[DFT-r2SCAN] Hf4NiGe in I422: magnitude of the Ni quadrupole coupling constant = 6.48 MHz, highest nuclear quadrupole resonance frequency of nickel = 3.24 MHz, electric field gradient Vzz at Ge = 8.70 ×10²¹ V/m², Ge-site field-gradient asymmetry parameter = 0.00, magnitude of the Ge quadrupole coupling constant = 41.2 MHz, highest nuclear quadrupole resonance frequency of germanium = 6.87 MHz
[DFT-r2SCAN] orthorhombic Zn₂Au₅Pd in Pbam: magnitude of the Zn quadrupole coupling constant = 0.972 MHz, highest nuclear quadrupole resonance frequency of zinc = 0.283 MHz
[DFT-r2SCAN] cubic Zn₄Pt₄Ba₃ in I4̄3m: magnitude of the Zn quadrupole coupling constant = 5.16 MHz, highest nuclear quadrupole resonance frequency of zinc = 1.55 MHz
[DFT-r2SCAN] tetragonal Zn₂Au₄Ca in I4/mmm: magnitude of the Zn quadrupole coupling constant = 0.518 MHz, highest nuclear quadrupole resonance frequency of zinc = 0.155 MHz
[DFT-r2SCAN] tetragonal ZnHfCa in P4/nmm: magnitude of the Hf quadrupole coupling constant = 1505 MHz, highest nuclear quadrupole resonance frequency of hafnium = 322 MHz, electric field gradient Vzz at Zn = -1.09 ×10²¹ V/m², Zn-site field-gradient asymmetry parameter = 0.00, magnitude of the Zn quadrupole coupling constant = 3.20 MHz, highest nuclear quadrupole resonance frequency of zinc = 0.961 MHz
[DFT-r2SCAN] orthorhombic Zr₂HfC₂ in Immm: magnitude of the Zr quadrupole coupling constant = 29.6 MHz, highest nuclear quadrupole resonance frequency of zirconium = 8.79 MHz, electric field gradient Vzz at C = -0.47 ×10²¹ V/m², C-site field-gradient asymmetry parameter = 0.66
[r2SCAN+rVV10] rhombohedral Ca₂AsI in R3̄m: magnitude of the As quadrupole coupling constant = 23.7 MHz, highest nuclear quadrupole resonance frequency of arsenic = 11.8 MHz, electric field gradient Vzz at I = 2.07 ×10²¹ V/m², I-site field-gradient asymmetry parameter = 0.00, magnitude of the I quadrupole coupling constant = 34.4 MHz, highest nuclear quadrupole resonance frequency of iodine = 10.3 MHz
[DFT-r2SCAN] Ti2IrPd2PtAl2 in P-4m2: magnitude of the Al quadrupole coupling constant = 1.34 MHz, highest nuclear quadrupole resonance frequency of aluminum = 0.384 MHz
[r2SCAN+rVV10] Ba6Bi2SbAs in P21/c: magnitude of the Sb quadrupole coupling constant = 106 MHz, highest nuclear quadrupole resonance frequency of antimony = 31.0 MHz, electric field gradient Vzz at As = 4.11 ×10²¹ V/m², As-site field-gradient asymmetry parameter = 0.45, magnitude of the As quadrupole coupling constant = 30.9 MHz, highest nuclear quadrupole resonance frequency of arsenic = 16.0 MHz
[r2SCAN+rVV10] trigonal ThLiNaBr₆ in P3̄1c: magnitude of the Li quadrupole coupling constant = 0.011 MHz, highest nuclear quadrupole resonance frequency of lithium = 0.005 MHz, electric field gradient Vzz at Th = 4.04 ×10²¹ V/m², Th-site field-gradient asymmetry parameter = 0.00, magnitude of the Th quadrupole coupling constant = 304 MHz, highest nuclear quadrupole resonance frequency of thorium = 91.1 MHz
[DFT-r2SCAN] orthorhombic Ga₂CuAsSe₂ in Cmc2₁: magnitude of the Ga quadrupole coupling constant = 34.7 MHz, highest nuclear quadrupole resonance frequency of gallium = 17.4 MHz, electric field gradient Vzz at As = -19.4 ×10²¹ V/m², As-site field-gradient asymmetry parameter = 0.38, magnitude of the As quadrupole coupling constant = 146 MHz, highest nuclear quadrupole resonance frequency of arsenic = 74.6 MHz
[DFT-r2SCAN] rhombohedral GaZnMgBa in R3m: magnitude of the Mg quadrupole coupling constant = 9.14 MHz, highest nuclear quadrupole resonance frequency of magnesium = 2.74 MHz, electric field gradient Vzz at Zn = 3.11 ×10²¹ V/m², Zn-site field-gradient asymmetry parameter = 0.00, magnitude of the Zn quadrupole coupling constant = 9.17 MHz, highest nuclear quadrupole resonance frequency of zinc = 2.75 MHz
[r2SCAN+rVV10] rhombohedral PbNaSI in R3m: magnitude of the I quadrupole coupling constant = 262 MHz, highest nuclear quadrupole resonance frequency of iodine = 78.7 MHz
[r2SCAN+rVV10] monoclinic InGeTe₃ in P2₁/m: magnitude of the Ge quadrupole coupling constant = 4.05 MHz, highest nuclear quadrupole resonance frequency of germanium = 0.673 MHz
[DFT-r2SCAN] monoclinic TaGdBa₂O₆ in C2/m: magnitude of the Gd quadrupole coupling constant = 57.9 MHz, highest nuclear quadrupole resonance frequency of gadolinium = 32.9 MHz, electric field gradient Vzz at Ta = 1.08 ×10²¹ V/m², Ta-site field-gradient asymmetry parameter = 0.80, magnitude of the Ta quadrupole coupling constant = 83.1 MHz, highest nuclear quadrupole resonance frequency of tantalum = 16.6 MHz
[DFT-r2SCAN] hexagonal AlZn₂Pd in P6₃/mmc: magnitude of the Zn quadrupole coupling constant = 8.18 MHz, highest nuclear quadrupole resonance frequency of zinc = 2.45 MHz, electric field gradient Vzz at Al = 5.20 ×10²¹ V/m², Al-site field-gradient asymmetry parameter = 0.00, magnitude of the Al quadrupole coupling constant = 18.4 MHz, highest nuclear quadrupole resonance frequency of aluminum = 5.53 MHz
[r2SCAN+rVV10] hexagonal BiLaLi in P6₃/mmc: magnitude of the La quadrupole coupling constant = 24.6 MHz, highest nuclear quadrupole resonance frequency of lanthanum = 5.28 MHz, electric field gradient Vzz at Bi = 6.82 ×10²¹ V/m², Bi-site field-gradient asymmetry parameter = 0.00, magnitude of the Bi quadrupole coupling constant = 69.6 MHz, highest nuclear quadrupole resonance frequency of bismuth = 11.6 MHz
[DFT-r2SCAN] Y2AgIn in P4/mmm: magnitude of the In quadrupole coupling constant = 162 MHz, highest nuclear quadrupole resonance frequency of indium = 27.0 MHz
[DFT-r2SCAN] rhombohedral PaBa₃NaO₆ in R3̄c: magnitude of the Ba quadrupole coupling constant = 40.8 MHz, highest nuclear quadrupole resonance frequency of barium = 20.4 MHz, electric field gradient Vzz at Pa = 8.17 ×10²¹ V/m², Pa-site field-gradient asymmetry parameter = 0.00, electric field gradient Vzz at O = -1.95 ×10²¹ V/m², O-site field-gradient asymmetry parameter = 0.15
[r2SCAN+rVV10] Cs2CaAt2Cl2 in I4/mmm: magnitude of the Cl quadrupole coupling constant = 8.04 MHz, highest nuclear quadrupole resonance frequency of chlorine = 4.06 MHz
[r2SCAN+rVV10] rhombohedral In₃SrCs₃I₈ in R3̄m: magnitude of the Sr quadrupole coupling constant = 4.57 MHz, highest nuclear quadrupole resonance frequency of strontium = 0.762 MHz, electric field gradient Vzz at In = 1.02 ×10²¹ V/m², In-site field-gradient asymmetry parameter = 0.37, magnitude of the In quadrupole coupling constant = 19.1 MHz, highest nuclear quadrupole resonance frequency of indium = 3.15 MHz
[DFT-r2SCAN] monoclinic ZrInCuS₃ in P2₁/m: magnitude of the In quadrupole coupling constant = 37.4 MHz, highest nuclear quadrupole resonance frequency of indium = 5.76 MHz, electric field gradient Vzz at Zr = -2.65 ×10²¹ V/m², Zr-site field-gradient asymmetry parameter = 0.61, magnitude of the Zr quadrupole coupling constant = 11.3 MHz, highest nuclear quadrupole resonance frequency of zirconium = 3.18 MHz
[DFT-r2SCAN] orthorhombic RhNiCa₂Sb₂ in Ibam: magnitude of the Sb quadrupole coupling constant = 57.9 MHz, highest nuclear quadrupole resonance frequency of antimony = 16.9 MHz
[r2SCAN+rVV10] monoclinic C₁₀H₆N₂O₆Re₂ in P2₁/m: magnitude of the N quadrupole coupling constant = 3.41 MHz, highest nuclear quadrupole resonance frequency of nitrogen = 3.00 MHz